diamond-cubic germanium [No. 227], complex formed by a fluorine interstitial defect and a fluorine interstitial defect, at the measured lattice, charge 0, atom: Ge with 4 Ge at 2.39 to 2.45 Å and 1 F at 2.65 Å, 2.6 Å from the defect by DFT-r2SCAN -> Bader charge of Ge (ground state) 0.03 e, change in the Bader charge of Ge (from the perfect crystal) 0.03 e